Simulation summary

Crystal & Symmetry & Case & Functional & Remark & Result \\
\hline
Co$_2$CuIn$_2$ & #139 & uniaxially strained by +1.2% along [100] & vdW-DF2 & - & density of states within about 0.2 eV of the Fermi level 0.922 states/eV per atom; spin polarisation near the Fermi level -61.54 %; largest spin moment on one atom 1.385 μB \\
MoNbCSi & #160 & P = 3 GPa & LAK & - & density of states within about 0.2 eV of the Fermi level 0.802 states/eV per atom; mean Fermi velocity 3.758 10⁵ m/s \\
TaW$_2$Ti$_4$Cu$_2$ & #12 & - & DFT-HSE06 & - & density of states within about 0.2 eV of the Fermi level 0.713 states/eV per atom \\
MoAgPt & Cmmm & - & DFT (LDA) & - & density of states within about 0.2 eV of the Fermi level 0.780 states/eV per atom \\
CoIrGe$_2$ & #4 & uniaxially strained by +0.8% along [001] & DFT-r2SCAN & - & density of states within about 0.2 eV of the Fermi level 0.337 states/eV per atom; energy relative to the unstrained cell 0.205 meV/atom; uniaxial stress, positive in tension 0.605 GPa \\
Ba2CoKN & P4/mmm & - & DFT-HSE06 & - & density of states within about 0.2 eV of the Fermi level 0.519 states/eV per atom; elastic constant C11 51.66 GPa; elastic constant C12 6.40 GPa; elastic constant C13 16.69 GPa; elastic constant C33 163.7 GPa; elastic constant C44 14.34 GPa \\
AuCd$_2$SnBi & #156 & - & DFT-r2SCAN & - & density of states within about 0.2 eV of the Fermi level 0.424 states/eV per atom \\
YTiF6 & Fm-3m & +1% biaxial strain in the (110) plane & WC & - & density of states within about 0.2 eV of the Fermi level 0.746 states/eV per atom; spin polarisation near the Fermi level 100 %; largest spin moment on one atom 0.801 μB \\
Ni$_3$AgCuGa$_3$ & #25 & - & DFT-HSE06 & - & density of states within about 0.2 eV of the Fermi level 0.268 states/eV per atom \\
NiAs-type TiS & - & - & BEEF-vdW & - & density of states within about 0.2 eV of the Fermi level 0.645 states/eV per atom; mean Fermi velocity 2.562 10⁵ m/s \\
Hf5Pd & Cmmm & +1% uniaxial strain along [100] & DFT-PBEsol & - & density of states within about 0.2 eV of the Fermi level 1.204 states/eV per atom; energy relative to the unstrained cell 0.637 meV/atom; uniaxial stress, positive in tension 1.108 GPa \\
GdNiP$_2$ & #129 & - & EV93 & - & density of states within about 0.2 eV of the Fermi level 0.734 states/eV per atom; spin polarisation near the Fermi level -12.62 %; largest spin moment on one atom 6.772 μB \\
Ti3VB4 & Cm & +0.75% uniaxial strain along [100] & DFT-r2SCAN & - & density of states within about 0.2 eV of the Fermi level 0.449 states/eV per atom; energy relative to the unstrained cell 0.653 meV/atom; uniaxial stress, positive in tension 3.006 GPa \\
Ir7Hg & Fm-3m & on the lattice of Ir7In & DFT (LDA) & doubtful & density of states within about 0.2 eV of the Fermi level 1.048 states/eV per atom \\
Hg$_5$Se$_4$Te & #71 & - & SCAN & doubtful & density of states within about 0.2 eV of the Fermi level 0.484 states/eV per atom \\
NbMo$_7$ & #123 & - & SCAN & - & density of states within about 0.2 eV of the Fermi level 0.498 states/eV per atom \\